amorphous In-Ga-Zn-O (In:Ga:Zn = 2:1:1), O atom (bonded to 2 In and 1 Ga at 1.85 to 2.18 Å), pristine, quenched model 5 by HSE06 on r2SCAN geometries (remark: such values missed their lab check; a learned potential made the glass) => ¹⁷O C_Q 3.84 MHz
dissociation of IrO(chd)* into IrO* and chd* on Ir(211), chd: 1,3-cyclohexadiene by harmonic transition-state theory on rev-vdW-DF2 (remark: this method missed its lab check on barriers; DFT didn't follow the whole path) => log10 k_fwd (s⁻¹) at 200 °C 12.0, log10 k_fwd (s⁻¹) at 300 °C 12.1, log10 k_fwd (s⁻¹) at 400 °C 12.2, common logarithm of the rate constant of the back reaction in s⁻¹ per site, at 300 °C and unit coverages 1.6